According to r2SCAN, Mg2ZnCd2O5 in Imm2 has a hole effective mass (harmonic mean over directions) of 1.268 mₑ, a highest Γ-point phonon frequency of the simulation cell of 577.9 cm-1 and a Mg₂Zn₃O₅–Mg₂Cd₃O₅ mixing energy (Imm2 endmembers as reference) of 1.047 meV per atom. According to rMS-RPBEl, BaWS4 in I41/a has a hole effective mass (harmonic mean over directions) of 1.667 mₑ. According to r2SCAN+D3(BJ), Ba₂Mg₂O₂SeTe in #156 has a hole effective mass (harmonic mean over directions) of 0.527 mₑ. According to r2SCAN+SOC, BrF₃PdRbTl in #6 (remark: doubtful) has a hole effective mass (harmonic mean over directions) of 2.462 mₑ. At the PBEsol level, LiNa₂Rh₃Sn₃Zr₃ in #44 (remark: doubtful) shows a hole effective mass (harmonic mean over directions) of 0.697 mₑ. According to PBEsol, GaAl2As2Sb in Imm2 (remark: doubtful) has a hole effective mass (harmonic mean over directions) of 0.168 mₑ. According to PBEsol, NaGaPbO4 in I-4 has a hole effective mass (harmonic mean over directions) of 1.031 mₑ, a G_VRH of 14.02 GPa, a Young's modulus (Voigt–Reuss–Hill average) of 37.26 GPa, a stiffness matrix element C11 of 75.01 GPa and a stiffness matrix element C12 of 32.43 GPa. According to PBEsol, CsNO₃ in #155 (remark: doubtful) has a hole effective mass (harmonic mean over directions) of 4.881 mₑ. According to EV93, SrZnSeO5 in C2/c has a hole effective mass (harmonic mean over directions) of 2.027 mₑ. According to r2SCAN, Ag₂MgS₄Ti in #121 has a hole effective mass (harmonic mean over directions) of 1.994 mₑ. At the r2SCAN level, BaBe₂P₂ in #164 shows a hole effective mass (harmonic mean over directions) of 0.289 mₑ. According to rVV10, ordered In₀.₅Al₀.₂₅Ga₀.₂₅S₀.₂₅Se₀.₇₅ in #8 has a hole effective mass (harmonic mean over directions) of 0.186 mₑ, a G_VRH of 16.02 GPa, a Young's modulus (Voigt–Reuss–Hill average) of 40.78 GPa, a highest Γ-point phonon frequency of the simulation cell of 354.1 cm-1, an In₂Ga₂SSe₃–In₂Al₂SSe₃ mixing energy (Cm endmembers as reference) of -6.454 meV per atom and a Poisson's ratio (Hill) of 0.273. According to BLYP, Ca2Zn3O5 in R-3m (remark: doubtful) has a hole effective mass (harmonic mean over directions) of 0.949 mₑ. At the PBEsol level, La₂O₆PdZn in #148 shows a hole effective mass (harmonic mean over directions) of 2.249 mₑ, a G_VRH of 50.68 GPa, a Young's modulus (Voigt–Reuss–Hill average) of 138.0 GPa, a stiffness matrix element C11 of 253.0 GPa and a stiffness matrix element C12 of 144.4 GPa. According to LDA, AlAs₃BIn in #31 (remark: doubtful: the gap is so narrow that the bands may be inverted) has a hole effective mass (harmonic mean over directions) of 0.147 mₑ. According to TASK, CdMgTe₃Zn in #9 has a hole effective mass (harmonic mean over directions) of 0.355 mₑ. According to PBEsol+D3(BJ), BrCaCl₂Cs in #127 has a hole effective mass (harmonic mean over directions) of 1.354 mₑ and a CsCaCl₃–CsCaBr₃ mixing energy (P4/mbm endmembers as reference) of -5.153 meV per atom. According to r2SCAN, ordered GaAs₀.₂Sb₀.₈ in #119 has a hole effective mass (harmonic mean over directions) of 0.056 mₑ, a G_VRH of 35.87 GPa, a Young's modulus (Voigt–Reuss–Hill average) of 89.03 GPa, a stiffness matrix element C11 of 112.4 GPa and a stiffness matrix element C12 of 19.98 GPa. At the vdW-DF3-opt2 level, CdPb₂SSe₂ in #44 (remark: doubtful) shows a hole effective mass (harmonic mean over directions) of 0.265 mₑ. According to r2SCAN, CO₃Sr in #160 has a hole effective mass (harmonic mean over directions) of 1.870 mₑ. According to rSCAN, ordered AlAs₀.₇₅Sb₀.₂₅ in #38 has a hole effective mass (harmonic mean over directions) of 0.248 mₑ. According to r2SCAN, GaIn₂K₃O₆ in #12 (remark: doubtful) has a hole effective mass (harmonic mean over directions) of 1.767 mₑ. According to LDA, AlNaSeSnTe₃ in #1 has a hole effective mass (harmonic mean over directions) of 0.895 mₑ and a NaAlSnSe₄–NaAlSnTe₄ mixing energy (I4̄ endmembers as reference) of 1.897 meV per atom. At the AK13 level, Bi₂In₃O₁₄Y₃ in #5 (remark: doubtful) shows a hole effective mass (harmonic mean over directions) of 2.099 mₑ. At the r2SCAN+rVV10 level, ordered Ba₂Si₀.₅Ge₀.₅Te₂Se₂ in #6 shows a hole effective mass (harmonic mean over directions) of 0.365 mₑ. At the PBEsol level, Al₃AsP₂ in #44 shows a hole effective mass (harmonic mean over directions) of 0.355 mₑ, a G_VRH of 43.65 GPa, a Young's modulus (Voigt–Reuss–Hill average) of 111.2 GPa, a Poisson's ratio (Hill) of 0.274 and a hardness (Vickers, empirical estimate) of 6.592 GPa. At the r2SCAN level, As₂BiGe₂Mg₂P in #5 shows a hole effective mass (harmonic mean over directions) of 0.164 mₑ and a Mg₂Ge₂PAs₃–Mg₂Ge₂PBi₃ mixing energy (C2 endmembers as reference) of 14.83 meV per atom. At the r2SCAN level, RaSe₂ in #15 (remark: doubtful) shows a hole effective mass (harmonic mean over directions) of 1.478 mₑ. At the LDA level, BaHfLaO₆Sc in #146 shows a hole effective mass (harmonic mean over directions) of 2.097 mₑ. At the TM level, Mg₂Pb₃S₃Se₂ in #166 shows a hole effective mass (harmonic mean over directions) of 0.256 mₑ. According to PBEsol, KLiWO4 in I-4 (remark: doubtful) has a hole effective mass (harmonic mean over directions) of 6.222 mₑ. At the r2SCAN level, CsIrSe2 in P-3m1 shows a hole effective mass (harmonic mean over directions) of 0.878 mₑ.